Relaxed structures from a DFT study of Ce on Ga's site in GaAl7N8 (Cm)

They can include metastable forms and reference structures, such as a clean host or a free molecule. Learned potentials proposed many of the starting structures, and made any amorphous part.

A periodic cell (Al28CeGa3N32, charge +1), relaxed in r2SCAN with forces of up to 0.36 eV/Å left:
64
Lattice="-5.0094 -6.2314 -5.3961 5.0094 -6.2314 5.3961 -5.0098 -6.2314 5.3975" pbc="T T T"
Al -4.999 -7.847 -2.634
N -4.362 -9.388 -1.811
Al -2.473 -9.365 -1.791
Al -7.516 -9.349 -1.807
N -4.413 -6.231 -1.84
Al -2.505 -6.231 -1.803
Al -2.471 -3.096 -1.79
N -7.014 -12.462 0.004
Al -5.029 -12.462 0.013
Ga -5.016 -9.352 -0.014
N -1.885 -9.368 0.009
N -6.95 -9.32 -0.014
Al -4.986 -6.23 -0.026
N -1.952 -6.231 -0.005
N -1.885 -3.093 0.01
N -4.462 -10.928 0.943
Al -2.584 -10.872 0.927
Al -7.441 -10.841 0.948
N -4.378 -7.773 0.858
Al -2.491 -7.796 0.888
N 0.634 -7.776 0.925
Al -2.491 -4.665 0.888
N 0.633 -4.686 0.924
N 0.703 -10.678 1.035
N 0.703 -1.783 1.035
Al -4.995 -7.818 2.606
N -6.889 -14.025 2.738
Al -5.006 -14.016 2.733
N -1.893 -14.023 2.692
N -6.889 -10.898 2.738
Al -5.006 -10.907 2.732
N -1.891 -10.899 2.69
N -1.877 -7.817 2.676
Al 0.007 -7.793 2.69
Al 0.007 -4.667 2.689
N -1.877 -4.643 2.677
Al 0.011 -10.845 2.763
N -4.287 -6.23 3.305
Al -2.41 -6.23 3.514
N -4.413 -15.6 3.603
N -4.367 -12.462 3.563
Al -2.474 -12.46 3.595
N -4.413 -9.324 3.603
Al -2.506 -9.343 3.59
N 0.649 -9.304 3.585
N 0.528 -6.23 3.595
Al 2.416 -6.231 3.557
Al -4.991 -15.499 5.411
Ga -5.012 -12.463 5.389
N -1.875 -12.461 5.387
Al -4.991 -9.425 5.411
N -1.94 -9.371 5.382
Ga -0.006 -9.339 5.381
Ce -4.956 -6.232 5.378
N 2.836 -6.229 5.396
Al -2.49 -13.997 6.289
Al -2.49 -10.925 6.29
N 0.632 -10.919 6.253
Al -2.431 -7.852 6.344
N 0.548 -7.765 6.341
Al 2.427 -7.819 6.323
Al 0.014 -10.875 8.001
N -1.886 -13.999 8.096
N -1.885 -10.924 8.097

A periodic cell (Al28CeGa3N32, charge -1, atomic moments summing to 1.4 μB), relaxed in r2SCAN with forces of up to 0.23 eV/Å left:
64
Lattice="-5.0094 -6.2314 -5.3961 5.0094 -6.2314 5.3961 -5.0098 -6.2314 5.3975" pbc="T T T"
Al -5 -7.791 -2.677
Al -7.517 -9.352 -1.804
N -4.375 -9.366 -1.816
Al -2.487 -9.351 -1.795
N -4.394 -6.23 -1.767
Al -2.504 -6.231 -1.788
Al -2.487 -3.109 -1.795
N -1.905 -9.353 0.008
N -6.94 -9.323 -0.019
Ga -5.016 -9.345 -0.021
Al 0.015 -9.316 0.016
Al -4.989 -6.231 0.012
N -1.954 -6.232 0.011
N -1.908 -3.111 0.009
Al -7.437 -10.856 0.948
Al -2.583 -10.887 0.914
N -4.391 -7.784 0.879
Al -2.506 -7.796 0.901
N 0.623 -7.779 0.898
Al -2.506 -4.667 0.901
N 0.622 -4.676 0.896
N -4.469 -10.909 0.951
N 0.763 -10.624 1.065
N 0.767 -1.835 1.067
Al -4.994 -7.797 2.649
Al -4.996 -14.021 2.734
N -1.911 -14.034 2.697
N -6.871 -10.909 2.75
Al -4.997 -10.905 2.733
N -1.909 -10.892 2.696
Al 0.011 -10.9 2.72
N -1.868 -7.826 2.677
Al 0.011 -7.812 2.669
N -1.868 -4.636 2.677
Al 0.01 -4.647 2.668
N -6.869 -14.015 2.751
N -4.247 -6.229 3.252
Al -2.415 -6.231 3.522
N 0.52 -6.229 3.544
N -4.41 -15.588 3.6
N -4.362 -12.463 3.561
Al -2.468 -12.462 3.587
N -4.407 -9.34 3.597
Al -2.507 -9.342 3.592
N 0.635 -9.325 3.579
Al 2.411 -6.231 3.56
Ga -5.016 -12.46 5.388
N -1.885 -12.461 5.393
Al -4.997 -9.367 5.409
N -1.929 -9.369 5.377
Ga -0.005 -9.347 5.374
Ce -4.973 -6.232 5.396
N -1.927 -6.23 5.393
Al 0.047 -6.231 5.392
N 2.717 -6.23 5.38
Al -2.501 -14.013 6.286
Al -2.502 -10.909 6.286
N 0.619 -10.909 6.272
Al -2.425 -7.836 6.344
N 0.541 -7.784 6.348
Al 2.427 -7.806 6.309
Al 0.016 -10.896 8.039
N -1.902 -14.01 8.087
N -1.901 -10.914 8.088

A periodic cell (Al28CeGa3N32, charge -3, atomic moments summing to 1.3 μB), relaxed in r2SCAN with forces of up to 0.40 eV/Å left:
64
Lattice="-5.0094 -6.2314 -5.3961 5.0094 -6.2314 5.3961 -5.0098 -6.2314 5.3975" pbc="T T T"
Al -5.028 -7.846 -2.626
Al -2.597 -6.23 -2.018
Al -7.519 -9.407 -1.768
N -4.378 -9.402 -1.774
Al -2.49 -9.362 -1.796
N -4.501 -6.231 -1.762
Al -2.49 -3.098 -1.796
N -2.019 -6.23 -0.083
Ga -0.067 -6.23 -0.05
Ce -9.734 -12.461 0.013
N -2.138 -12.462 0.019
N -6.969 -9.383 0.026
Ga -5.048 -9.401 0.016
N -1.922 -9.344 -0.001
Al -0.017 -9.282 0.003
Al -0.017 -3.178 0.003
N -1.922 -3.117 -0.001
Al -2.503 -10.892 0.931
N -4.416 -7.804 0.868
Al -2.53 -7.783 0.862
N 0.61 -7.747 0.874
Al -2.53 -4.677 0.862
N 0.61 -4.713 0.874
Al -7.552 -11.037 0.995
N -4.384 -10.931 0.957
N 0.634 -10.514 1.126
N 0.634 -1.947 1.125
N -1.848 -7.818 2.628
N -1.848 -4.641 2.628
Al -4.979 -14.026 2.717
N -1.922 -14.047 2.749
Al -4.979 -10.897 2.717
N -1.922 -10.877 2.749
Al -5.003 -7.803 2.651
Al 0.031 -7.796 2.657
Al 0.031 -4.665 2.657
N -6.827 -14.081 2.764
N -6.828 -10.843 2.763
Al -0.019 -10.846 2.771
N -4.241 -6.231 3.171
Al -2.411 -6.23 3.507
N 0.619 -6.23 3.53
N -4.401 -15.588 3.6
N -4.362 -12.462 3.55
Al -2.474 -12.462 3.619
N -4.401 -9.336 3.601
Al -2.51 -9.285 3.628
N 0.632 -9.29 3.622
Al 2.499 -6.23 3.591
N -1.753 -6.231 5.263
N -1.904 -12.462 5.422
Al -0.005 -12.462 5.427
N -1.96 -9.309 5.422
Ga -0.039 -9.291 5.412
Al 0.098 -6.231 5.367
Al -2.517 -14.04 6.288
Al -2.517 -10.883 6.287
N 0.593 -10.888 6.263
Al 2.506 -7.8 6.327
N 0.625 -7.761 6.353
Al -2.542 -7.655 6.393
Al 0.007 -10.889 8.048
N -1.903 -14.013 8.082
N -1.904 -10.91 8.082

A periodic cell (Al28CeGa3N32, charge -3, atomic moments summing to 2.1 μB), relaxed in r2SCAN with forces of up to 0.32 eV/Å left:
64
Lattice="-5.0094 -6.2314 -5.3961 5.0094 -6.2314 5.3961 -5.0098 -6.2314 5.3975" pbc="T T T"
Al -4.999 -7.741 -2.685
Al -2.546 -6.23 -1.873
Al -7.495 -9.36 -1.799
N -4.391 -9.354 -1.796
Al -2.507 -9.352 -1.797
N -4.423 -6.23 -1.661
N -6.945 -9.363 -0.004
Ga -5.023 -9.358 0.002
N -1.944 -9.335 0.007
N -1.994 -6.23 -0.019
Ga -0.044 -6.23 -0.034
N -1.944 -3.125 0.007
N -4.43 -10.932 0.936
Al -2.537 -10.899 0.909
N -4.425 -7.801 0.933
Al -2.538 -7.789 0.896
N 0.594 -7.778 0.854
Al -2.538 -4.671 0.897
N 0.594 -4.683 0.854
Al -7.487 -10.934 0.993
N 0.747 -10.505 1.109
N 0.747 -1.956 1.109
Al 0.033 -7.829 2.643
Al 0.033 -4.632 2.643
Al -4.972 -14.014 2.714
N -1.91 -14.03 2.711
Al 0.011 -10.952 2.711
Al -4.972 -10.91 2.714
N -1.91 -10.893 2.711
Al -5.025 -7.809 2.731
N -1.844 -7.829 2.652
N -1.844 -4.631 2.652
N -6.832 -14.044 2.773
N -6.832 -10.88 2.773
N -4.207 -6.23 3.206
Al -2.386 -6.23 3.489
N 0.559 -6.23 3.518
N -4.367 -15.546 3.578
N -4.356 -12.462 3.552
Al -2.465 -12.462 3.596
N -4.367 -9.377 3.579
Al -2.486 -9.332 3.597
N 0.618 -9.338 3.6
Al 2.503 -9.34 3.599
Al 2.453 -6.23 3.569
N -1.862 -6.23 5.319
Al -5.035 -15.577 5.364
N -1.909 -12.461 5.41
Al -5.035 -9.347 5.364
N -1.936 -9.329 5.392
Ga -0.014 -9.335 5.398
Ce -4.815 -6.23 5.383
Al 0.056 -6.23 5.357
N 2.804 -6.23 5.38
Al -0.005 -12.462 5.487
Al -2.534 -14.041 6.272
Al -2.534 -10.882 6.272
N 0.584 -10.891 6.329
N 0.58 -7.76 6.332
Al 2.473 -7.793 6.305
Al -2.478 -7.757 6.389
N -1.941 -14.02 8.066
N -1.941 -10.903 8.066
Al -0.016 -10.884 8.127

A periodic cell (Al28CeGa3N32, charge -2, atomic moments summing to 1.7 μB), relaxed in r2SCAN with forces of up to 0.34 eV/Å left:
64
Lattice="-5.0094 -6.2314 -5.3961 5.0094 -6.2314 5.3961 -5.0098 -6.2314 5.3975" pbc="T T T"
Al -5.018 -7.849 -2.632
Al -2.542 -6.23 -1.859
Al -7.531 -9.391 -1.785
N -4.375 -9.399 -1.784
Al -2.492 -9.352 -1.801
N -4.446 -6.23 -1.792
Al -2.492 -3.108 -1.801
N -2.153 -12.462 0.003
Ga -5.023 -9.382 0.003
N -6.948 -9.338 0
N -1.913 -9.341 -0.001
Al -0.005 -9.295 0.008
Al -4.999 -6.23 0.013
N -1.989 -6.23 -0.031
Ga -0.036 -6.231 -0.03
Al -0.005 -3.166 0.008
N -1.912 -3.119 -0.001
Al -7.507 -10.903 0.931
Al -2.52 -10.894 0.918
N -4.402 -7.797 0.861
Al -2.518 -7.79 0.893
N 0.615 -7.758 0.888
Al -2.517 -4.671 0.893
N 0.615 -4.703 0.888
N -4.406 -10.927 0.954
N 0.687 -10.547 1.121
N 0.687 -1.914 1.121
Al -5.011 -7.808 2.639
N -6.874 -14.028 2.734
Al -5 -14.014 2.714
N -1.912 -14.04 2.727
N -6.874 -10.895 2.734
Al -5 -10.91 2.714
N -1.912 -10.883 2.726
N -1.855 -7.812 2.659
Al 0.022 -7.793 2.67
Al 0.022 -4.668 2.67
N -1.856 -4.649 2.66
Al -0.008 -10.844 2.764
N -4.277 -6.23 3.167
Al -2.45 -6.23 3.549
N -4.42 -15.574 3.593
N -4.37 -12.462 3.553
Al -2.478 -12.462 3.601
N -4.42 -9.35 3.593
Al -2.522 -9.3 3.611
N 0.635 -9.294 3.611
N 0.582 -6.23 3.556
Al 2.474 -6.23 3.586
N -1.893 -12.462 5.402
N -1.938 -9.354 5.396
Ga -0.014 -9.31 5.398
Ce -4.756 -6.231 5.386
N -1.83 -6.23 5.378
Al 0.062 -6.23 5.391
Al -2.512 -14.02 6.286
Al -2.512 -10.903 6.286
N 0.608 -10.895 6.257
Al -2.498 -7.789 6.326
Al 2.489 -7.798 6.314
N 0.604 -7.765 6.35
Al -0.001 -10.884 8.035
N -1.911 -14.019 8.079
N -1.911 -10.904 8.079

A periodic cell (Al28CeGa3N32, atomic moments summing to 0.8 μB), relaxed in r2SCAN:
64
Lattice="-5.0094 -6.2314 -5.3961 5.0094 -6.2314 5.3961 -5.0098 -6.2314 5.3975" pbc="T T T"
Al -4.987 -7.844 -2.649
N -4.362 -9.39 -1.805
Al -2.474 -9.364 -1.792
Al -7.514 -9.346 -1.809
N -4.416 -6.23 -1.82
Al -2.512 -6.23 -1.799
Al -2.474 -3.096 -1.792
N -6.964 -12.462 0.002
Al -4.987 -12.462 0.006
Ga -5.02 -9.352 -0.014
N -1.889 -9.367 0.01
N -6.948 -9.321 -0.018
Al -4.987 -6.23 -0.013
N -1.957 -6.23 -0.001
N -1.889 -3.093 0.01
Al -2.594 -10.881 0.92
Al -7.444 -10.85 0.946
N -4.382 -7.779 0.86
Al -2.496 -7.799 0.892
N 0.63 -7.775 0.91
Al -2.496 -4.662 0.892
N 0.63 -4.686 0.91
N -4.472 -10.914 0.956
N 0.731 -10.649 1.055
N 0.731 -1.812 1.056
Al -4.985 -7.8 2.624
N -6.885 -14.021 2.746
Al -5.008 -14.019 2.737
N -1.89 -14.023 2.688
N -6.885 -10.902 2.746
Al -5.008 -10.904 2.737
N -1.89 -10.9 2.688
Al 0.023 -10.848 2.747
N -1.872 -7.824 2.675
Al 0.007 -7.8 2.677
Al 0.007 -4.66 2.677
N -1.872 -4.636 2.675
N -4.259 -6.23 3.277
Al -2.413 -6.23 3.519
N -4.41 -15.592 3.601
N -4.363 -12.462 3.561
Al -2.467 -12.462 3.591
N -4.41 -9.332 3.601
Al -2.505 -9.346 3.587
N 0.648 -9.302 3.591
N 0.516 -6.23 3.564
Al 2.403 -6.23 3.558
Al -4.984 -15.524 5.417
Ga -5.015 -12.462 5.387
N -1.879 -12.461 5.389
Al -4.984 -9.399 5.417
N -1.939 -9.371 5.378
Ga -0.011 -9.341 5.382
Ce -4.987 -6.23 5.386
N 2.745 -6.23 5.389
Al -2.493 -14.004 6.289
Al -2.493 -10.919 6.29
N 0.628 -10.913 6.256
Al -2.434 -7.842 6.342
Al 2.415 -7.811 6.317
N 0.538 -7.778 6.352
Al 0.024 -10.892 8.02
N -1.888 -14 8.092
N -1.888 -10.923 8.092

A periodic cell (Al56CeGa7N64, charge +1), relaxed in r2SCAN with forces of up to 0.11 eV/Å left:
128
Lattice="-10.0192 -6.2314 0.0014 10.0192 -6.2314 -0.0014 -0.0004 -6.2314 10.7936" pbc="T T T"
N -1.909 -9.353 0.008
Al 0 -9.267 0.015
Al 5.012 -6.231 -0.001
Al 0 -3.197 0.015
N -1.909 -3.112 0.008
Al -2.581 -10.872 0.928
Al 2.564 -10.845 0.945
Al -7.455 -7.849 0.946
N -4.425 -7.753 0.919
Al -2.522 -7.785 0.909
N 0.614 -7.781 0.929
Al 2.509 -7.771 0.907
N 5.576 -7.771 0.935
Al 7.439 -7.823 0.927
N -4.425 -4.709 0.919
Al -2.522 -4.679 0.908
N 0.614 -4.682 0.929
Al 2.509 -4.692 0.906
N 5.575 -4.691 0.935
N 0.686 -10.691 1.03
N 0.686 -1.772 1.029
N -1.896 -10.903 2.693
N 3.131 -10.905 2.724
N -6.888 -7.79 2.725
Al -4.996 -7.788 2.717
N -1.906 -7.795 2.696
Al -0.002 -7.781 2.705
N 3.097 -7.785 2.705
Al 4.989 -7.789 2.714
N 8.123 -7.792 2.692
Al -4.996 -4.674 2.717
N -1.906 -4.668 2.696
Al -0.002 -4.681 2.705
N 3.097 -4.678 2.705
Al 4.989 -4.674 2.713
Al 0.001 -10.857 2.765
Al 0.001 -1.606 2.765
Al -2.495 -12.463 3.598
N 0.592 -12.463 3.583
Al 2.506 -12.463 3.597
Al -7.498 -9.354 3.61
N -4.415 -9.351 3.599
Al 7.501 -9.35 3.596
Al -2.518 -9.344 3.597
N 0.627 -9.322 3.588
Al 2.521 -9.341 3.609
N 5.604 -9.342 3.598
N -4.376 -6.231 3.566
Al -2.485 -6.232 3.6
N 0.585 -6.231 3.594
Al 2.486 -6.231 3.595
N 5.632 -6.231 3.555
N 0.627 -3.141 3.588
N -1.901 -12.463 5.394
Al 0.002 -12.463 5.402
N 3.046 -12.463 5.396
Ga 5.001 -12.462 5.396
Ga -0.014 -9.351 5.396
N 3.113 -9.353 5.399
N -6.906 -9.342 5.4
Al -5.003 -9.346 5.398
N -1.963 -9.347 5.396
Al 5.016 -9.348 5.397
N 8.056 -9.348 5.395
Ga 10.006 -9.343 5.395
N -1.901 -6.231 5.401
Al 0.006 -6.231 5.383
N 3.053 -6.231 5.393
Ga 5.007 -6.231 5.392
Al -2.503 -14.016 6.3
N 0.607 -13.988 6.32
Al 2.502 -14.024 6.299
Al -7.503 -10.895 6.288
N -4.39 -10.873 6.314
Al -2.503 -10.909 6.3
N 0.607 -10.937 6.319
Al 2.502 -10.901 6.3
N 5.62 -10.873 6.32
Al 7.509 -10.91 6.295
N -4.399 -7.82 6.32
Al -2.511 -7.784 6.296
N 0.623 -7.771 6.275
Al 2.517 -7.799 6.287
N 5.629 -7.82 6.312
N 0.623 -4.692 6.275
Al 0.004 -7.818 8.014
Al 0.004 -4.646 8.014
N -1.905 -14.018 8.1
Al -0.005 -14.014 8.095
N 3.092 -14.027 8.093
Al 4.986 -14.028 8.085
N -6.884 -10.879 8.08
Al -4.992 -10.89 8.087
N -1.905 -10.909 8.099
Al -0.005 -10.913 8.095
N 3.092 -10.899 8.093
Al 4.985 -10.898 8.086
N 8.127 -10.921 8.1
N -1.892 -7.775 8.101
N 3.135 -7.816 8.079
Al 5.028 -7.804 8.085
N 0.715 -6.232 8.726
Al -7.426 -12.463 8.912
Al 7.423 -12.464 8.949
Al -2.487 -15.583 8.991
N 0.58 -15.595 9.001
Al 2.495 -15.578 8.984
N -4.444 -12.463 8.996
Al -2.528 -12.463 8.991
N 0.617 -12.463 8.957
Al 2.517 -12.463 8.993
N 5.55 -12.463 8.971
N 5.641 -9.358 8.952
N -4.378 -9.337 8.953
Al -2.487 -9.344 8.991
N 0.58 -9.332 9.001
Al 2.495 -9.348 8.984
N 3.057 -15.559 10.778
Ce -9.972 -12.465 10.777
N -7.014 -12.463 10.793
Al -5.035 -12.463 10.793
N -1.975 -12.464 10.789
Ga -0.021 -12.463 10.786
N 3.106 -12.463 10.79
N 7.862 -12.464 10.788
N 3.057 -9.367 10.778
Ga -5.021 -9.344 10.778
Ga 4.998 -9.349 10.777

A periodic cell (Al56CeGa7N64, charge -1, atomic moments summing to 1.4 μB), relaxed in r2SCAN with forces of up to 0.16 eV/Å left:
128
Lattice="-10.0192 -6.2314 0.0014 10.0192 -6.2314 -0.0014 -0.0004 -6.2314 10.7936" pbc="T T T"
N -1.904 -9.352 0.013
Al 0.02 -9.283 0.026
Al -5.026 -6.232 0.003
N 3.127 -6.227 0.001
Al 5.067 -6.231 0.004
N -1.929 -3.126 0.019
Al -2.585 -10.886 0.931
Al 2.555 -10.852 0.944
Al -7.455 -7.838 0.942
N -4.404 -7.751 0.925
Al -2.508 -7.791 0.908
N 0.619 -7.763 0.923
Al 2.516 -7.771 0.904
Al 7.433 -7.813 0.928
N -4.413 -4.716 0.929
Al -2.516 -4.681 0.911
N 0.608 -4.662 0.909
Al 2.506 -4.678 0.898
N 5.555 -7.792 0.955
N 5.56 -4.671 0.954
N 0.733 -10.623 1.06
N 0.753 -1.823 1.061
Al -0.01 -14.009 2.713
N -1.92 -10.898 2.709
Al -0.004 -10.903 2.726
N 3.146 -10.91 2.733
N -6.864 -7.782 2.733
Al -4.986 -7.786 2.718
N -1.9 -7.798 2.7
Al 0.007 -7.793 2.701
N 3.084 -7.789 2.715
Al 4.98 -7.796 2.723
N 8.09 -7.805 2.712
Al -4.993 -4.679 2.72
N -1.903 -4.67 2.702
Al 0.004 -4.657 2.691
N 3.082 -4.671 2.71
Al 4.977 -4.668 2.72
Al -2.503 -12.466 3.595
N 0.611 -12.46 3.636
Al 2.505 -12.464 3.602
Al 2.5 -9.356 3.605
Al 7.497 -9.353 3.602
Al -7.521 -9.334 3.6
N -4.418 -9.349 3.608
Al -2.518 -9.348 3.601
N 0.609 -9.339 3.594
N 5.596 -9.349 3.61
N -4.362 -6.232 3.572
Al -2.472 -6.233 3.6
N 0.577 -6.225 3.594
Al 2.475 -6.229 3.598
N 5.614 -6.231 3.564
N 0.607 -3.111 3.584
N -1.907 -12.465 5.401
Al 0.002 -12.465 5.41
N 3.055 -12.464 5.405
Ga 5.003 -12.464 5.398
N -1.971 -9.351 5.4
Ga -0.018 -9.355 5.399
N -6.916 -9.345 5.398
Al -5.013 -9.347 5.398
N 3.103 -9.349 5.403
Al 5.006 -9.35 5.402
N 8.049 -9.348 5.402
Ga 10.001 -9.334 5.384
N -1.905 -6.233 5.404
Al 0.005 -6.234 5.396
N 3.041 -6.233 5.4
Ga 4.995 -6.233 5.401
Al -2.503 -14.018 6.304
N 0.606 -13.989 6.327
Al 2.497 -14.025 6.301
Al -7.518 -10.896 6.3
N -4.393 -10.874 6.315
Al -2.504 -10.91 6.304
N 0.605 -10.942 6.323
Al 2.496 -10.903 6.302
N 5.622 -10.872 6.318
Al 7.513 -10.91 6.303
N -4.402 -7.825 6.316
Al -2.51 -7.79 6.301
N 0.604 -7.781 6.289
Al 2.494 -7.799 6.306
N 5.627 -7.821 6.315
N 0.612 -4.678 6.267
Al 0.017 -4.664 8.03
N -1.9 -14.018 8.101
Al 0.003 -14.019 8.1
N 3.094 -14.032 8.091
N -6.868 -10.875 8.079
Al -4.986 -10.891 8.094
N -1.9 -10.912 8.101
Al 0.005 -10.917 8.096
N 3.101 -10.901 8.088
Al 4.989 -10.898 8.085
N 8.126 -10.921 8.096
Al -5.033 -7.801 8.086
N -1.91 -7.78 8.09
Al 0.004 -7.802 8.069
N 3.154 -7.82 8.081
Al 5.035 -7.805 8.093
N 0.76 -6.223 8.658
Al -7.438 -12.464 8.924
N 5.534 -12.465 8.949
Al -2.473 -15.59 8.998
N 0.586 -15.583 8.994
Al 2.496 -15.584 8.989
N -4.425 -12.464 8.996
Al -2.517 -12.464 8.995
N 0.63 -12.469 8.954
Al 2.534 -12.464 8.999
Al 7.421 -12.469 8.961
N 0.603 -9.367 8.975
N 5.654 -9.36 8.952
N -4.372 -9.338 8.954
Al -2.478 -9.339 9.002
Al 2.499 -9.348 8.985
N 3.072 -15.557 10.775
N -6.957 -12.458 10.793
N -1.967 -12.467 10.791
N 7.709 -12.463 10.788
Ga -0.01 -12.448 10.784
Ga -5.016 -9.354 10.783
Al 0.001 -9.358 10.791
N 3.08 -9.364 10.77
Ga 5.005 -9.343 10.779
Ce 0.004 -6.234 10.782

A periodic cell (Al56CeGa7N64, atomic moments summing to 0.9 μB), relaxed in r2SCAN with forces of up to 0.36 eV/Å left:
128
Lattice="-10.0192 -6.2314 0.0014 10.0192 -6.2314 -0.0014 -0.0004 -6.2314 10.7936" pbc="T T T"
N -1.906 -9.353 0.018
Al 0.012 -9.282 0.035
N -6.986 -6.232 0.004
Al -5.038 -6.231 0.007
N -1.969 -6.231 0.002
N 3.122 -6.232 0.005
Al 5.048 -6.232 0.009
N 7.739 -6.232 0.001
Al 0.012 -3.182 0.035
N -1.906 -3.11 0.019
Al -2.594 -10.878 0.933
Al -2.515 -7.788 0.912
N 0.62 -7.775 0.932
Al 2.516 -7.774 0.911
Al 7.425 -7.816 0.932
N -4.413 -7.749 0.928
N -4.413 -4.714 0.927
Al -2.515 -4.675 0.912
N 0.62 -4.688 0.933
Al 2.517 -4.689 0.911
Al 2.553 -10.85 0.952
Al -7.466 -7.844 0.953
N 5.557 -7.788 0.955
N 5.557 -4.675 0.955
N 0.715 -10.648 1.064
N 0.715 -1.816 1.065
Al -5.035 -10.902 2.729
N -1.903 -10.901 2.702
N 3.141 -10.908 2.737
N -6.878 -7.787 2.738
Al -4.992 -7.788 2.721
N -1.901 -7.795 2.703
Al 0.005 -7.787 2.708
N 3.092 -7.787 2.717
Al 4.984 -7.793 2.728
N 8.116 -7.794 2.701
Al -4.992 -4.675 2.721
N -1.902 -4.668 2.703
Al 0.004 -4.677 2.708
N 3.092 -4.676 2.717
Al 0.005 -10.861 2.753
Al 0.004 -1.603 2.753
Al -2.493 -12.463 3.6
N 0.591 -12.463 3.597
Al 2.501 -12.463 3.601
Al -7.504 -9.347 3.615
N -4.414 -9.35 3.611
Al -2.515 -9.346 3.602
N 0.622 -9.324 3.602
Al 2.515 -9.348 3.613
N 5.605 -9.345 3.61
Al 7.504 -9.349 3.601
N -4.372 -6.231 3.574
Al -2.48 -6.232 3.603
N 0.585 -6.232 3.6
Al 2.483 -6.231 3.605
N 5.628 -6.232 3.566
N 0.622 -3.14 3.602
Ga -0.016 -15.57 5.404
Ga -5.014 -12.462 5.406
N -1.903 -12.463 5.402
Al 0.002 -12.463 5.404
N 3.048 -12.463 5.404
Ga 5.001 -12.462 5.402
Ga -0.016 -9.355 5.403
N 3.114 -9.351 5.405
N -6.906 -9.343 5.407
Al -5.003 -9.344 5.406
N -1.966 -9.348 5.404
Al 5.016 -9.35 5.405
N 8.053 -9.346 5.403
N -1.9 -6.231 5.405
Al 0.008 -6.231 5.392
N 3.052 -6.231 5.402
Al -2.5 -14.016 6.31
N 0.608 -13.984 6.329
Al 2.501 -14.025 6.305
Al -7.507 -10.896 6.301
N -4.388 -10.872 6.321
Al -2.5 -10.909 6.31
N 0.608 -10.941 6.329
Al 2.501 -10.9 6.305
N 5.623 -10.874 6.324
Al 7.513 -10.911 6.305
N -4.397 -7.819 6.325
Al -2.506 -7.783 6.306
N 0.621 -7.777 6.275
Al 2.512 -7.798 6.299
N 5.631 -7.821 6.319
N 0.621 -4.685 6.274
Al 0.014 -7.801 8.025
Al 0.014 -4.662 8.024
Al -4.986 -14.034 8.098
N -1.901 -14.019 8.108
Al 0 -14.018 8.106
N 3.091 -14.029 8.097
Al 4.983 -14.031 8.089
N -6.873 -10.875 8.085
Al -4.987 -10.891 8.098
N -1.901 -10.907 8.108
Al 0.001 -10.907 8.106
N 3.091 -10.897 8.098
Al 4.983 -10.895 8.09
N 8.127 -10.922 8.104
N -1.893 -7.773 8.105
N 3.147 -7.819 8.083
N 0.743 -6.231 8.68
Al -7.436 -12.463 8.92
Al -2.479 -15.589 9.004
N 0.582 -15.594 9.006
Al 2.494 -15.583 8.992
N -4.431 -12.463 9.003
Al -2.521 -12.463 8.998
N 0.625 -12.463 8.961
Al 2.527 -12.463 9.004
N 5.53 -12.463 8.96
Al 7.409 -12.463 8.962
N 5.647 -9.358 8.958
N -4.372 -9.336 8.96
Al -2.478 -9.337 9.004
N 0.582 -9.331 9.007
Al 2.494 -9.343 8.992
N 3.064 -15.56 10.781
Ga -0.014 -12.463 10.791
Ga -5.022 -9.353 10.786
N 3.064 -9.366 10.781
Ga 4.998 -9.34 10.785
Ce -0.008 -6.234 10.792

A periodic cell (Al28CeGa3N32, charge +1), relaxed in HSE06:
64
Lattice="-5.0094 -6.2314 -5.3961 5.0094 -6.2314 5.3961 -5.0098 -6.2314 5.3975" pbc="T T T"
Al -4.998 -7.845 -2.635
Al -7.516 -9.351 -1.806
N -4.363 -9.387 -1.812
Al -2.472 -9.364 -1.791
N -4.414 -6.23 -1.836
Al -2.506 -6.23 -1.804
Al -2.471 -3.096 -1.791
N -7.015 -12.461 0.004
Al -5.026 -12.462 0.011
Ga -5.017 -9.353 -0.015
N -1.888 -9.368 0.009
N -6.95 -9.323 -0.013
Al -4.989 -6.23 -0.023
N -1.952 -6.23 -0.005
N -1.888 -3.093 0.009
N -4.457 -10.927 0.942
Al -2.578 -10.876 0.925
Al -7.441 -10.843 0.948
N -4.38 -7.774 0.861
Al -2.492 -7.796 0.888
N 0.632 -7.778 0.92
Al -2.492 -4.665 0.888
N 0.632 -4.682 0.92
N 0.694 -10.699 1.023
N 0.694 -1.762 1.023
Al -4.995 -7.814 2.612
N -6.89 -14.025 2.737
Al -5.005 -14.018 2.73
N -1.893 -14.025 2.692
N -6.89 -10.898 2.737
Al -5.005 -10.906 2.73
N -1.893 -10.898 2.692
N -1.879 -7.815 2.676
Al 0.007 -7.792 2.687
Al 0.007 -4.668 2.686
N -1.879 -4.645 2.677
Al 0.011 -10.847 2.761
N -4.298 -6.23 3.338
Al -2.412 -6.23 3.517
N -4.413 -15.6 3.604
N -4.368 -12.462 3.563
Al -2.472 -12.462 3.593
N -4.413 -9.324 3.604
Al -2.506 -9.341 3.59
N 0.646 -9.305 3.584
N 0.532 -6.23 3.593
Al 2.42 -6.23 3.559
Al -4.994 -15.504 5.41
Ga -5.014 -12.462 5.388
N -1.879 -12.462 5.387
Al -4.994 -9.419 5.41
N -1.941 -9.369 5.383
Ga -0.007 -9.339 5.382
Ce -4.947 -6.232 5.381
N 2.873 -6.23 5.394
Al -2.49 -13.999 6.29
Al -2.49 -10.924 6.29
N 0.629 -10.918 6.258
Al -2.432 -7.848 6.344
N 0.553 -7.765 6.338
Al 2.432 -7.816 6.322
Al 0.014 -10.879 8.008
N -1.888 -14 8.096
N -1.888 -10.923 8.096
